Simulation summary

* antipolar Pbca phase of ZrO₂ with 12.5% of the cations replaced by Ge, layer by layer, in adjacent cation planes normal to the b axis of the ferroelectric phase, Zr₂₈Ge₄O₆₄ supercell, zero stress: HSE06 on r2SCAN+rVV10 geometries (remark: not checked against measurements; the monoclinic phase is strongly distorted) energy relative to the m-phase 113.4 meV per formula unit
* SiHN(CH₃)₂* dissociation into N(CH₃)₂* and SiH* on the Co/Si-terminated CoSi(100) surface: harmonic transition-state theory on optB88-vdW//rev-vdW-DF2 (remark: the same calculation in rev-vdW-DF2 missed its lab check on barriers) decadic logarithm of the forward rate coefficient in s⁻¹ at 200 °C 3.9, decadic logarithm of the forward rate coefficient in s⁻¹ at 300 °C 5.6, decadic logarithm of the forward rate coefficient in s⁻¹ at 400 °C 6.8, log10 of the backward rate constant in site⁻¹ s⁻¹ at 300 °C and unit coverages 6.3